Calculated properties

Task: estimate the PBEsol on r2SCAN geometries result for Al on Ru's site at the antiphase boundary on (112) in AlRu [No. 221] (fault vector 1/2[111̄], slid laterally off the ideal configuration) (remark: not checked against measurements).
Answer: segregation energy (on the site nearest the fault plane, negative if bound) -0.758 eV

Task: estimate the HSE06 on r2SCAN geometries (VASP) result for In on Si's site at the stacking fault (4,1) on (0001) in SiC [No. 186] (4H stacking, Zhdanov indices ordered towards the Si face, total charge -1 e) (remark: not checked against measurements; uncertain by about 0.005 eV from the potential step across the fault).
Answer: segregation energy (on the site nearest the fault plane, negative if bound, from the bulk's hexagonal site, from the side of the polar fault on which the guest's energy is lower) 0.023 eV and segregation energy (on the lowest site near the fault, negative if bound, from the bulk's hexagonal site, from the side of the polar fault on which the guest's energy is lower) -0.074 eV

Task: estimate the HSE06 on r2SCAN geometries (VASP) result for interstitial Cu at the antiphase boundary on (110) in GaSb [No. 216] (q = +1) (remark: not checked against measurements).
Answer: segregation energy (on the lowest site in the fault, negative if bound) -0.071 eV

Task: estimate the DFT-r2SCAN result for S on Cu's site at the extrinsic stacking fault on (111) in Cu [No. 225] (remark: not checked against measurements).
Answer: segregation energy (on the site nearest the fault plane, negative if bound) -0.156 eV

Q: What does RPBE on r2SCAN geometries give for Be on Ru's site at the top of the slip by 1/3[1-100] on (0001) in Ru [No. 194] (remark: not checked against measurements; the reference site may not be converged)?
A: The segregation energy (on the site nearest the fault plane, negative if bound) is -0.415 eV.

Q: What does PBEsol on rescaled r2SCAN geometries (VASP) give for Bi on Si's site at the intrinsic stacking fault on (111) in Si [No. 227] (q = 0, including its carrier, as in heavily doped material) (remark: not checked against measurements)?
A: The segregation energy (on the site nearest the fault plane, negative if bound) is -0.097 eV.

Q: What does RPBE on rescaled r2SCAN geometries (VASP) give for Ta on Al's site at the coherent twin boundary on (111) in Al [No. 225] (remark: not checked against measurements; the reference site may not be converged)?
A: The segregation energy (on the site nearest the fault plane, negative if bound) is -0.056 eV.

Task: estimate the BEEF-vdW on rescaled rev-vdW-DF2 geometries result for one nickel atom incorporated on the silicon sublattice of ScSi at 2.1 Å below the scandium-terminated (010) face (axes c < a < b) (remark: the same calculation in rev-vdW-DF2 missed its lab check on pure metals; reference state: run without spin, though it may be magnetic).
Answer: segregation energy (from the like site 5.4 Å deep, negative if this site is favored) -0.23 eV

Q: What does DFT-r2SCAN give for Si on Mo's site at the coherent twin boundary on (112) in Mo [Im-3m] (remark: not checked against measurements)?
A: The segregation energy (on the site nearest the fault plane, negative if bound) is -0.015 eV and the segregation energy (on the lowest site near the fault, negative if bound) is -0.190 eV.

Task: estimate the BEEF-vdW on rescaled rev-vdW-DF2 geometries result for the S_Si defect 3.0 Å beneath the Co/Si-terminated (100) surface of CoSi (remark: the same calculation in rev-vdW-DF2 missed its lab check on pure metals).
Answer: segregation energy (from the like site 4.4 Å deep, negative if this site is favored) -0.19 eV

Task: estimate the PBEsol on r2SCAN geometries result for Cd on Nb's site at the top of the slip by 1/2[1-11] on (110) in Nb [No. 229] (remark: not checked against measurements).
Answer: segregation energy (on the site nearest the fault plane, negative if bound) 0.057 eV

Q: What does BEEF-vdW on rescaled rev-vdW-DF2 geometries give for one N atom replacing one Si atom 1.9 Å under the Si-terminated (011) face of PtSi (b < a < c setting, N relaxes off-site) (remark: the same calculation in rev-vdW-DF2 missed its lab check on pure metals; metastable, as a structure with a displaced host atom lies lower; reference state: a whole plane shifted sideways, so it may depend on the slab's size)?
A: The segregation energy (from the like site 5.1 Å deep, negative if this site is favored) is 0.10 eV.